Compound, Case, Theory, Remark, "Core-level Cl 2p3/2 binding-energy shift (relative to Cl bonded to Ti in gaseous TiCl4, after adding the adsorbate-free surface's work function) [eV]"
bare Mo(110), "Cl atom (in Cl3Ti; bonded to Ti, and to Mo of the surface) of the adsorbed product of the step TiCl4 → TiCl3* + Cl*, coverage 0.89 per nm²", PBEsol ΔSCF on r2SCAN+rVV10 geometries, not checked against measurements; the product may have lower forms, -2.21